monoclinic Ir3CoMn4Si4 (Pm) by PET-OMat-S (machine-learned potential) -> average volume per atom 13.5 Å^3/atom